Calculated properties

We ran DFT-r2SCAN on Si4C3Ge (I-42m) (+1.6% strain applied along the [001] axis) and found that its mean lateral strain ε_lat is -0.377 %.